DFT results

DFT-LDA gives CaSrSi(001) (space group Pnma) (thickness t = 9.1 Å) an electron affinity of 2.4 eV.